formula; system; method; remark; minimum interatomic distance to Cu [Å]
interstitial Cu in amorphous La₂Si₂O₇; charge -1 e, most stable site in each amorphous cell, cell-averaged; r2SCAN; "this method missed its lab check; a learned potential made the glass"; 2.20